Calculated properties

## Cu (copper) [Fm-3m, #225], B atom adsorption on the (111) surface, unreconstructed (557) vicinal, 12.4 Å wide terraces bounded by close-packed A steps (square microfacets), B in mid-terrace hcp hollows with 3 bonds to terrace Cu, adsorbates 7.6 Å apart parallel to the steps
RPBE on rescaled PBEsol geometries results
remark: not checked against measurements
energy relative to its best terrace site: 0.02 eV